elementary step CO_ads → C$_{ads}$ + O_ads at the Al-terminated NiAl(100) surface by harmonic transition-state theory on r2SCAN+rVV10//rev-vdW-DF2 (remark: the same calculation in rev-vdW-DF2 missed its lab check on barriers) → log10 of the forward rate constant in s⁻¹ at 200 °C 7.4, log10 of the forward rate constant in s⁻¹ at 300 °C 8.4, log10 of the forward rate constant in s⁻¹ at 400 °C 9.1, log10 k$_b$ (s⁻¹ per site, unit coverages) at 300 °C -7.5, base-10 logarithm of the reactive sticking coefficient at 300 °C 0.0
Cl diffusion along the Σ19 (116)[1-10] symmetric tilt grain boundary in bcc Mo by RPBE (remark: the same calculation in r2SCAN missed its lab check) → chlorine interstitial or interstitialcy migration barrier in the [1$\bar{1}$0] direction 1.18 eV, chlorine interstitial or interstitialcy migration barrier in the [33$\bar{1}$] direction 2.98 eV
reactant complex of the gas-phase protolysis Rh(MeCp)(chd) + HCOOH → Rh(HCOO)(chd) + MeCpH, singlet; MeCpH: 1-methylcyclopentadiene, chd: 1,3-cyclohexadiene by r2SCAN-D4//ωB97X-D3(BJ) (remark: not checked against measurements) → ΔH(298 K) relative to separated reactants -30.4 kJ/mol
Mn_4 cluster on 1L-MoTe$_2$, no chemical reaction with the support by r2SCAN+rVV10 (remark: this method missed its lab check; rests on an intact structure that is metastable against reacting with the surface) → energy of the heaped or upright form relative to the flat-lying form -0.05 eV
hydroxylated ($\bar{1}$11) surface of monoclinic HfO$_2$ (2.3 terminal OH/nm², 2.3 bridging OH/nm², 2.3 H$_2$O/nm²), Cl atom (bonded to Hf, and to Hf of the surface) of intact adsorbed HfCl4, θ = 0.76 nm⁻² by PBEsol ΔSCF on r2SCAN+rVV10 geometries (remark: its lab check passed, but had no case like this; a bond of the surface opens) → Cl 2p3/2 binding energy (referenced to the vacuum level of the adsorbate-free surface, calibrated to one measured line) 203.98 eV
one H dopant at a first-layer Pd lattice site of the Pd(111) slab, H at the side of the vacancy, vacancy formation included by RPBE on rescaled rev-vdW-DF2 geometries (remark: the same calculation in rev-vdW-DF2 missed its lab check on pure metals) → substitution energy E$_{sub}$, H on Pd site, μ_H = ½ μ(H$_2$, gas), μ_Pd = μ(bulk Pd) 0.50 eV, segregation energy E$_{seg}$ with respect to the same type of site at a depth of 4.5 Å (negative if this site is favoured) -0.38 eV
bare hexagonal La2O3(0001), etch step CHF3(g) → CHF2 (on 1 La and 1 O) + F (on 3 La), with the surface's La-O formed (CHF3 breaking its C-F bond), 1.20 nm² cell by r2SCAN+rVV10 (remark: not checked against measurements) → adsorption energy of the pre-reaction complex (negative if exothermic) -0.39 eV, ΔE$_{rxn}$ from isolated reactants to product -2.04 eV
wurtzite Al$_{0.67}$Sc$_{0.33}$N(0001) capacitor with short-circuited Mo(110) electrodes, 8 cation planes thick, ordered alloy with zigzag chains of the rarer cation, bcc Mo strained to fit the film, abrupt single-domain model, with Al in place of the metal of the electrode's first plane at its top interface, polarized away from the top interface by TASK on r2SCAN+rVV10 geometries (remark: the same calculation in HSE06 missed its lab check; an electrode reconstructed) → electron Schottky barrier height with polarization pointing away from the interface 1.05 eV, electron Schottky barrier height with polarization pointing toward the interface 1.82 eV, hole injection barrier at the electrode from which the polarization points away 3.01 eV, Φ$_p$ (P pointing toward the interface) 2.23 eV
Zn(C2H5)2 adsorbed on Ru(0001) precovered with 15.7 Zn per nm², 1.02 nm² cell by rev-vdW-DF2 → q$_{ads}$ (Bader) -0.14 e, adsorbate-induced work function change -0.17 eV, maximum harmonic vibrational wavenumber of the adsorbate 2981 cm-1
bare Cu(100), C atom (bonded to H and 2 C, and to Cu of the surface; one of 3 alike) of intact adsorbed Ru(EtCp)2, coverage 0.99 per nm² by r2SCAN+rVV10 (remark: partly dissociated, with a bond stretched by over 18%) → bond length d(C-H) 1.08 Å, r(C-C) 1.43 Å, d(C–Cu_surf) 2.23 Å, height z (z = 0 at the top heavy atom of the adsorbate-free surface) 2.2 Å
CH$_3$CH$_2$OH* dissociation to CH$_3$CH$_2$O* + H* on PF$_3$/Ir(111) with 2.9 PF$_3$ species/nm², 1.03 nm² surface supercell by r2SCAN+rVV10//rev-vdW-DF2 (remark: the same calculation in rev-vdW-DF2 missed its lab check on clean surfaces' barriers) → activation barrier relative to the adsorbed reactant 0.73 eV, activation energy of the reverse reaction from the separately adsorbed products 0.59 eV, transition-state energy relative to that on the clean surface, both referenced to the gas phase -0.06 eV
reaction AlCpCl* → Al(Cp)* + Cl* on Al/Cu-terminated η2-CuAl(001) (axes b < c < a) by rev-vdW-DF2 (remark: this method missed its lab check) → activation barrier relative to the adsorbed reactant 0.25 eV